{"compound": "TiO2-terminated (001) surface of tetragonal SrTiO3, bare before adsorbing 7.4 HCl per nm²", "system": "in-plane supercell area: 1.21 nm2", "method": "r2SCAN+rVV10", "remark": "a rebuilt layer, which a real surface needn't reach; from a provisional projection", "pre-modification ⟨ICOHP(Sr–O)⟩ over unbroken backbonds of outward-displaced surface Sr coordinated by 4 added Cl [eV]": -0.63, "⟨ICOHP⟩ of intact Sr–O back bonds after modification (lifted surface Sr carrying 4 added Cl) [eV]": -0.43}